DFT results

KCuS [Cmcm] | r²SCAN+rVV10 | energy of formation -0.85 eV/atom
PtSnO [P-1] | r²SCAN+rVV10 | energy of formation -1.14 eV/atom
BaVC [Pmm2] | DFT-r2SCAN | energy of formation -0.34 eV/atom
Ti2Ni4P3 [Pm] | r²SCAN+rVV10 | energy of formation -0.95 eV/atom
BaGeO2(SO4) [P-1] | DFT-r2SCAN | energy of formation -2.18 eV/atom
MoCu<sub>6</sub> [P-1] | DFT-r2SCAN | energy of formation 0.05 eV/atom
Nb3O7 [I4/mmm] | DFT-r2SCAN | energy of formation -2.85 eV/atom
Cu4GeO4 [Immm] | DFT-r2SCAN | energy of formation -0.84 eV/atom
MgPdInSb3 [P3m1] | r²SCAN+rVV10 | energy of formation -0.31 eV/atom
K3Pd4Tl4 [I-43m] | DFT-r2SCAN | energy of formation -0.25 eV/atom
NaBaAlWO<sub>6</sub> [P4<sub>2</sub>/mmc] | DFT-r2SCAN | energy of formation -2.76 eV/atom
SrW<sub>5</sub>Si<sub>3</sub> [Pmm2] | DFT-r2SCAN | energy of formation -0.17 eV/atom
Be2(BO3)(NO3) [P1] | DFT-r2SCAN | energy of formation -1.95 eV/atom
orthorhombic perovskite magnesium metagermanate | DFT-r2SCAN | energy of formation -2.25 eV/atom; vs measured: MgGeO3 (phase not stated): formation enthalpy = -1208.3 kJ/mol (298 K)
NaMoO<sub>2</sub> [C2/m] | DFT-HSE06 | energy of formation -1.74 eV/atom
zinc-blende tin carbide [F-43m] | DFT-r2SCAN | energy of formation 0.75 eV/atom